Computed values

gold antimonide Au5Sb7 in P-3m1, #164 by r²SCAN => formation energy 0.05 eV/atom
iron vanadium oxide FeVO3 in R3c, #161 by r2SCAN+U => density 5.06 g/cm³, energy above competing phases 16 meV/atom
lithium zinc indium nitride LiZnInN2 in P-4m2, #115 by HSE => formation energy -0.10 eV/atom
tin germanide Sn19Ge4 in I-43m, #217 by r²SCAN => bulk modulus 42 GPa
Tl-Bi compound TlBi in P63/mmc, #194 by DFT-LDA => volume 28.9 Å³/atom
copper magnesium oxide CuMg5O6 in C2/m, #12 by Boltzmann equation in the hybrid HSE06 => mean width of the phonons, as a share of their frequency, at 300 K by the Boltzmann equation in HSE06 1.43 %
strontium gold silicide Sr2AuSi3 in P6/mmm, #191 by Meep, on r2SCAN => wire grid's extinction ratio at 365 nm 30.9 dB, wire grid's transmittance at 365 nm 65 %
Sc-Mn-Pd compound ScMnPd2 in P4/mmm, #123 by r²SCAN => density 8.06 g/cm³, energy above competing phases 14 meV/atom, cohesive energy 4.58 eV/atom, states at Fermi level 0.50 per eV per atom